According to DFT (r2SCAN), Al6PAs5 (C222) (+1.5% biaxial strain in the (001) plane) has a length of lattice vector a of 5.726 angstrom, a lattice constant b of 17.18 angstrom, a lattice parameter c of 5.560 angstrom, a crystallographic density D_x of 3.446 g/cm^3, a mean NN distance of 2.439 angstrom and a minimum distance from Al to its nearest neighbors of 2.404 angstrom.